First-principles data

When tetragonal CrTaCl7 (space group P42/mmc, #131) is calculated with r²SCAN+rVV10, the highest magnetic moment on any atom is 3.09 μ_B, the magnetic polarization J is 0.19 T, the spin polarization ratio at the Fermi energy (absolute value) is 100 % and the ferromagnetic stabilization energy relative to the lowest competing magnetic order is 38 meV per magnetic atom.
We ran r²SCAN on monoclinic CaCoFe2O6 (space group C2, #5) (remark: the magnetic order is undecided) and found that its highest magnetic moment on any atom is 3.79 μ_B, its magnetic polarization J is 0.00 T and its ferromagnetic stabilization energy relative to the lowest competing magnetic order is -29 meV per magnetic atom.